{"compound": "bare TiN(100) slab", "system": "reaction IMe → C5H7N2* + H* (by C-H scission, with the H going to the surface's N; IMe = 1,3-dimethylimidazol-2-ylidene), 1.16 nm² periodic slab model", "method": "r2SCAN+rVV10", "d_TS(H–N) of the bond formed in the reaction [Å]": 1.24, "C–H separation at the saddle point for the bond that breaks [Å]": 1.51, "TS imaginary frequency (lower bound) [1/cm]": 1126}
{"compound": "α-cristobalite SiO2(101) terminated by 4.9 non-geminal single silanol groups per nm²", "system": "reaction Zn-O-H* + Hf(NMe2)4 → Zn-O-Hf(NMe2)3* + HNMe2 (next cycle's ligand exchange; following O-H* + ZnMe2 → O-ZnMe* + CH4 and then O-ZnMe* + H2O → O-Zn(OH)* + CH4; the grafted Zn is bonded to one O and one OH of the surface), 1.63 nm² simulation cell", "method": "r2SCAN+rVV10", "transition-state interatomic distance of the H–N bond made in the reaction [Å]": 1.44, "transition-state interatomic distance of the Hf–O bond made in the reaction [Å]": 2.12, "R(O-H) in the transition-state geometry, bond broken [Å]": 1.13, "R(Hf-N) in the transition-state geometry, bond broken [Å]": 2.22, "lower bound on ν_imag at the transition state [1/cm]": 746}